We ran r2SCAN+rVV10 on BaPbSn$_2$Se$_4$ [P2/m] and found that its computed minimum direct band gap with spin-orbit coupling is 0.14 eV.
When TlPaBr$_6$ [R$\bar{3}$] is calculated with r2SCAN+rVV10, the computed minimum direct band gap with spin-orbit coupling is 1.81 eV.
When KTlCd$_2$Cl$_6$ [C2/c] is calculated with r2SCAN+rVV10, the computed minimum direct band gap with spin-orbit coupling is 3.44 eV.
When Li$_2$PbSiSe$_4$ [Cm] is calculated with r2SCAN, the computed minimum direct band gap with spin-orbit coupling is 1.44 eV.
When MgRh$_2$SnO$_6$ [R3] is calculated with r2SCAN, the computed minimum direct band gap with spin-orbit coupling is 1.58 eV.
We ran r2SCAN on Ac$_3$Al$_5$SnO$_{14}$ [P321] and found that its computed minimum direct band gap with spin-orbit coupling is 4.60 eV.